Formula & Space group & System & Method & Result \\
\hline
Ca$_2$LaCd$_2$Ge$_2$O$_8$(AsO$_4$) & Ibca & - & DFT-HSE06 & calculated least direct gap 3.94 eV \\
Cs$_2$MgSiS$_4$ & C2 & - & DFT-HSE06 & volume 32.6 Å³ per atom \\
LiCu$_2$PS$_4$ & Pmn2$_1$ & - & DFT-HSE06 & calculated band gap 2.77 eV \\
Sr$_2$TiGeO$_6$ & P4/mmm & - & DFT-r2SCAN & shear modulus 129 GPa; Young's modulus 315 GPa \\
BaMg$_2$Cu$_9$ & R$\bar{3}$m & - & DFT-r2SCAN & shear modulus 40 GPa; Young's modulus 105 GPa \\
Ti$_2$Fe$_2$NiSi & Cmcm & - & DFT-r2SCAN & energy of formation -0.48 eV per atom \\
Sr$_5$GdCuMg$_5$O$_{12}$ & P2$_1$/m & - & DFT-HSE06 & calculated band gap 3.00 eV \\
CaMgAl$_2$Si$_2$N$_6$ & Pc & (13$\bar{3}$) surface plane & DFT-r2SCAN & surface energy 1.81 J/m² \\
Zn2RhO4 & Imma & - & DFT-r2SCAN & energy of formation -1.29 eV per atom \\
Y2MgNi2 & P4/mbm & - & DFT-PBEsol & volume 19.5 Å³ per atom \\
Cs$_2$InGaF$_6$ & R$\bar{3}$m & - & DFT-r2SCAN & energy of formation -2.76 eV per atom \\
SrFeO$_4$ & I4$_1$/amd & - & DFT-HSE06 & volume 15.4 Å³ per atom \\
GeNb2Te4 & P21/c & - & DFT-HSE06 & calculated band gap 0.24 eV \\
P$_2$O$_3$ & P2$_1$/c & - & DFT-r2SCAN & bulk modulus 14 GPa \\
MnRuTe$_4$ & P2/m & - & DFT-r2SCAN & largest atomic moment 4.07 μB; magnetisation 0.00 T; size of the spin polarisation at Fermi level 0.00 %; lead of parallel spins over the best other order -34 meV per magnetic atom \\
Ni$_3$GeN & Pm$\bar{3}$m & (100) surface plane, nonmagnetic calculation & DFT-r2SCAN & work function 4.89 eV \\